Calculated properties

rev-vdW-DF2 gives the reaction Mo((CH3)3CN)* → Mo(CH3C(CH2)(CH3)N)* + H* on Mo(321) (remark: this method missed its lab check) an activation barrier relative to the adsorbed reactant of 0.73 eV.

RPBE//rev-vdW-DF2 predicts that SiH2I2* → SiH2I* + I* on Si-precovered Ni/Si-terminated NiSi(111) (2.6 Si/nm²) (surface cell area 1.16 nm²) (remark: the reactant is unbound in this method, so this means little) has an activation barrier relative to the adsorbed reactant of 0.45 eV.

optB88-vdW//rev-vdW-DF2 predicts that the surface reaction CH3I(ads) → CH3(ads) + I(ads) on C49-TiSi2(021) with Si termination (lattice parameters a < c < b) (remark: the same calculation in rev-vdW-DF2 missed its lab check) has an activation barrier relative to the adsorbed reactant of 0.56 eV and an apparent activation barrier, referenced to the gas-phase reactant of 0.00 eV.

r²SCAN+rVV10//rev-vdW-DF2 predicts that loss of a C atom from CHCC* to the Ru(10-11) surface, leaving CHC* + C* (remark: the same calculation in rev-vdW-DF2 missed its lab check) has an activation barrier relative to the adsorbed reactant of 0.87 eV.

rev-vdW-DF2 gives CH3CHCHC(ads) → CH2CHCHC(ads) + H(ads) on Si-terminated tetragonal WSi2(112) (remark: this method missed its lab check) an activation barrier relative to the adsorbed reactant of 1.19 eV.

r²SCAN+rVV10//rev-vdW-DF2 gives the reaction Ta(HN(CH3)2)(N(CH3)2)2N* → Ta(N(CH3)2)2N* + HN(CH3)2* on N-terminated ε-TaN(10-11) (remark: the same calculation in rev-vdW-DF2 missed its lab check) an activation barrier relative to the adsorbed reactant of 0.86 eV.

optB88-vdW//rev-vdW-DF2 gives the conversion of cyclo[CH(SiCl)CHCHCHCH]* to cyclo[CH(Si)CHCHCHCH]* + Cl* over Si-terminated t-MoSi2(112) (t = tetragonal) (remark: the same calculation in rev-vdW-DF2 missed its lab check; the surface itself rearranges) an activation barrier relative to the adsorbed reactant of 0.56 eV.

RPBE//rev-vdW-DF2 predicts that the dissociation of adsorbed CH3C(C)CH3 into adsorbed CH3C(C)CH2 and H on Rh(111) has an activation barrier relative to the adsorbed reactant of 0.86 eV.

r²SCAN+rVV10//rev-vdW-DF2 gives the decomposition of surface-bound C2H2 to 2 surface-bound CH fragments on aluminum/cobalt-terminated CoAl(110) (remark: the same calculation in rev-vdW-DF2 missed its lab check; the slab's lower magnetic state isn't used) an activation barrier relative to the adsorbed reactant of 1.71 eV and an apparent activation barrier, referenced to the gas-phase reactant of -1.77 eV.

r²SCAN+rVV10//rev-vdW-DF2 predicts that surface decomposition of Al(CH3)F* to Al(CH3)* + F* on the Al termination of RuAl(100) (remark: the same calculation in rev-vdW-DF2 missed its lab check) has an activation barrier relative to the adsorbed reactant of 1.14 eV.

r²SCAN+rVV10//rev-vdW-DF2 gives the reaction SiH3I* → SiH3* + I* on Si-terminated NiSi2(111) (remark: the same calculation in rev-vdW-DF2 missed its lab check) an activation barrier relative to the adsorbed reactant of 0.35 eV and an apparent activation barrier, referenced to the gas-phase reactant of -0.04 eV.

rev-vdW-DF2 predicts that the dissociation of adsorbed Ti(CH3CH(CH3)O)4 into adsorbed Ti(CH3CH(CH3)O)3 and CH3CH(CH3)O on Al-terminated Al3Ti(110) (remark: this method missed its lab check) has an activation barrier relative to the adsorbed reactant of 0.76 eV and an apparent activation barrier, referenced to the gas-phase reactant of -2.44 eV.

rev-vdW-DF2 predicts that CH3CC* → CH3C* + C* on Ru/Si-terminated RuSi(110) (CsCl structure) (remark: this method missed its lab check; a much lower path may exist) has an activation barrier relative to the adsorbed reactant of 1.56 eV.

RPBE//rev-vdW-DF2 predicts that CH3N(C)CH3* → N(CH3)2* + C* on Al/Rh-terminated RhAl(110) has an activation barrier relative to the adsorbed reactant of 1.91 eV.

rev-vdW-DF2 predicts that surface decomposition of SiHBr3* to SiHBr2* + Br* on the Si termination of NbSi2(10-12) (remark: this method missed its lab check; a lower path, on which other bonds change too, may exist; further bonds break past the saddle) has an activation barrier relative to the adsorbed reactant of 0.23 eV and an apparent activation barrier, referenced to the gas-phase reactant of -0.25 eV.

RPBE//rev-vdW-DF2 predicts that the conversion of adsorbed cyclopentadiene to surface-bound cyclopentadienyl and atomic hydrogen on the Al/Sc-terminated (111) face of Al3Sc has an activation barrier relative to the adsorbed reactant of 0.42 eV and an apparent activation barrier, referenced to the gas-phase reactant of 0.30 eV.

RPBE//rev-vdW-DF2 gives CH3NH2* ⟶ CH3NH* + H* at the Ni-terminated (100) facet of δ-phase Ni2Si (lattice constants b < a < c) an activation barrier relative to the adsorbed reactant of 1.63 eV and an apparent activation barrier, referenced to the gas-phase reactant of 0.76 eV.

RPBE//rev-vdW-DF2 gives the reaction W((CH3)3CN)2(N(CH3)2)* → W((CH3)3CN)(N(CH3)2)* + (CH3)3CN* on W(110) an activation barrier relative to the adsorbed reactant of 1.58 eV.

optB88-vdW//rev-vdW-DF2 gives the reaction Si(CH3)2(OC(CF3)(CHC(CF3)(O)))* → hfac* + Si(CH3)2* on Ir(111) (hfac: hexafluoroacetylacetonate) (remark: the same calculation in rev-vdW-DF2 missed its lab check) an activation barrier relative to the adsorbed reactant of 0.68 eV.

rev-vdW-DF2 gives the reaction Mo(N(CH3)2)2* → Mo(N(CH3)2)* + N(CH3)2* on Si-terminated Mo3Si(110) (remark: this method missed its lab check) an activation barrier relative to the adsorbed reactant of 0.72 eV.

RPBE//rev-vdW-DF2 gives the reaction Ti(NH2)Br4* → TiBr4* + NH2* on N/Ti-terminated TiN(100) an activation barrier relative to the adsorbed reactant of 1.13 eV.

optB88-vdW//rev-vdW-DF2 predicts that the reaction cyclo[C(CH2CH3)CH2CH2CHCH]* → EtCpH* + H* on Si-terminated CoSi2(111) (EtCpH: 1-ethylcyclopentadiene) (remark: the same calculation in rev-vdW-DF2 missed its lab check) has an activation barrier relative to the adsorbed reactant of 0.95 eV.

r²SCAN+rVV10//rev-vdW-DF2 predicts that CCCC(ads) → 2 C2(ads) on PtSi(011) (Si termination, cell axes b < a < c) (remark: the same calculation in rev-vdW-DF2 missed its lab check) has an activation barrier relative to the adsorbed reactant of 3.33 eV.

optB88-vdW//rev-vdW-DF2 gives the dissociation of adsorbed C2H2 into adsorbed CHC and H on Cu(111) (remark: the same calculation in rev-vdW-DF2 missed its lab check) an activation barrier relative to the adsorbed reactant of 1.73 eV and an apparent activation barrier, referenced to the gas-phase reactant of 0.40 eV.